crystal  symmetry  theory  result  expt.
MgHfSe3  R-3, no. 148  r2SCAN meta-GGA  D_calc 6.095 g/cm3; nearest-neighbor distance averaged over all atoms 2.652 Å; cell length a 6.712 Å; c-axis lattice parameter 18.42 Å; mean distance between the hafnium site and the 6 closest atoms 2.666 Å  -
AlBP2  P3m1, no. 156  r2SCAN meta-GGA  D_calc 2.593 g/cm3; nearest-neighbor distance averaged over all atoms 2.108 Å; cell length a 3.511 Å; c-axis lattice parameter 11.96 Å; mean distance between the aluminum site and the 4 closest atoms 2.284 Å  -
ZrPt2Ag  I4/mmm  r2SCAN meta-GGA  D_calc 14.56 g/cm3; nearest-neighbor distance averaged over all atoms 2.859 Å; cell length a 4.114 Å; c-axis lattice parameter 7.940 Å; mean distance between the zirconium site and the 12 closest atoms 2.875 Å  -
KTlZn2F6  Fm-3m, no. 225  r2SCAN meta-GGA  D_calc 5.929 g/cm3; nearest-neighbor distance averaged over all atoms 2.214 Å; cell length a 8.178 Å; mean K–neighbor distance (12 nearest neighbors) 2.891 Å; mean Tl–neighbor distance (12 nearest neighbors) 2.891 Å  -
MgTa3C  Pm-3m, no. 221  r2SCAN meta-GGA  D_calc 11.95 g/cm3; nearest-neighbor distance averaged over all atoms 2.338 Å; cell length a 4.317 Å; mean distance between the tantalum site and the 2 closest atoms 2.159 Å  -
W3Pd  Pm-3n, no. 223  r2SCAN meta-GGA  D_calc 17.54 g/cm3; nearest-neighbor distance averaged over all atoms 2.571 Å; cell length a 4.994 Å; mean distance between the tungsten site and the 14 closest atoms 2.902 Å  -
La4Se3O  Pm-3m, no. 221  DFT (PBEsol)  D_calc 6.676 g/cm3; nearest-neighbor distance averaged over all atoms 2.929 Å; cell length a 5.859 Å; mean Se–neighbor distance (6 nearest neighbors) 2.929 Å; mean O–neighbor distance (6 nearest neighbors) 2.929 Å  -
La2Bi2O4SeS  Pm, no. 6  HSE06 hybrid DFT  D_calc 7.003 g/cm3; nearest-neighbor distance averaged over all atoms 2.435 Å; cell length a 6.726 Å; cell length b 4.087 Å; c-axis lattice parameter 7.813 Å; lattice parameter β (conventional cell) 105.9 °  -
MgTi2O4  Cmcm, no. 63  r2SCAN meta-GGA  D_calc 4.480 g/cm3; nearest-neighbor distance averaged over all atoms 2.026 Å; cell length a 2.876 Å; cell length b 9.570 Å; c-axis lattice parameter 9.915 Å; mean Mg–neighbor distance (6 nearest neighbors) 2.152 Å  MgTi2O4 (spinel, Fd-3m): density = 4.05 g/cm³ (pycnometry)
Hf2Rh  I4/mcm, no. 140  r2SCAN meta-GGA  D_calc 13.09 g/cm3; nearest-neighbor distance averaged over all atoms 2.768 Å; cell length a 6.417 Å; c-axis lattice parameter 5.665 Å; mean distance between the rhodium site and the 10 closest atoms 2.781 Å  -
BaPt3Ag2  P6/mmm, no. 191  r2SCAN meta-GGA  D_calc 12.86 g/cm3; nearest-neighbor distance averaged over all atoms 2.843 Å; cell length a 5.574 Å; c-axis lattice parameter 4.504 Å; mean distance between the silver site and the 6 closest atoms 2.768 Å  -
BaNbBiO6  P312, no. 149  r2SCAN meta-GGA  D_calc 5.940 g/cm3; nearest-neighbor distance averaged over all atoms 2.096 Å; cell length a 5.521 Å; c-axis lattice parameter 5.668 Å; mean distance between the niobium site and the 6 closest atoms 2.002 Å  -
IrPt3Si8  Pm-3m  r2SCAN meta-GGA  D_calc 8.823 g/cm3; nearest-neighbor distance averaged over all atoms 2.465 Å; cell length a 5.735 Å; mean distance between the iridium site and the 8 closest atoms 2.456 Å  -
ZrAl2Mn3  P4/mmm, no. 123  r2SCAN meta-GGA  D_calc 5.458 g/cm3; nearest-neighbor distance averaged over all atoms 2.689 Å; cell length a 3.122 Å; c-axis lattice parameter 9.678 Å; mean distance between the zirconium site and the 14 closest atoms 3.040 Å  -
Si3Ge2C  Imm2, no. 44  r2SCAN meta-GGA  D_calc 3.947 g/cm3; nearest-neighbor distance averaged over all atoms 2.078 Å; cell length a 3.609 Å; cell length b 10.93 Å; c-axis lattice parameter 5.154 Å; mean nearest-neighbor distance dNN(Si) 1.959 Å  -
Cu4SnSb  R-3m  DFT (PBEsol)  D_calc 8.316 g/cm3; nearest-neighbor distance averaged over all atoms 2.534 Å; cell length a 4.224 Å; c-axis lattice parameter 19.18 Å; mean distance between the copper site and the 8 closest atoms 2.683 Å  -